B13P2 (R-3m): theory against experiment

Formation energy
- measured: -167 kJ/mol, or -0.115 eV/atom (formation enthalpy, 298 K)
- calculated, r2SCAN-L: 0.069 eV/atom
- calculated, MACE-MPA-0 (machine-learned potential): -0.009 eV/atom
- calculated, RPA@r2SCAN: 0.072 eV/atom
- calculated, r²SCAN: 0.07 eV/atom
- calculated, PET-MAD-S 1.6 (machine-learned potential): -0.016 eV/atom
- calculated, PBEsol: 0.094 eV/atom
- calculated, LDA: 0.099 eV/atom